Crystal & Symmetry & System & Method & Remark & Threshold energy hν for an absorption coefficient of 1 per micron [eV] \\
\hline
Sr$_2$TeF$_2$ & P$\bar{3}$m1 & gap: HSE06, wavelength: 589, thickness: 500 & r²SCAN with independent particles and HSE06's gap, where absorption reaches 1 per μm & 1.12 eV above the gap & 3.73 \\
GaAlSb2 & R3m & gap: own, wavelength: 589, thickness: 500 & r²SCAN with independent particles and HSEsol's gap, where absorption reaches 1 per μm & - & 1.14 \\
C$_7$H$_2$N$_2$S$_2$F$_3$ & P$\bar{1}$ & gap: HSE06, wavelength: 589, thickness: 500 & r²SCAN with independent particles and HSE06's gap, where absorption reaches 1 per μm & by direct transitions alone, 0.02 eV above the indirect gap & 1.92 \\
La$_3$Al$_5$O$_{12}$ & Ia$\bar{3}$d & gap: HSE06, wavelength: 589, thickness: 500 & r²SCAN with independent particles and HSE06's gap, where absorption reaches 1 per μm & 0.71 eV above the gap & 5.95 \\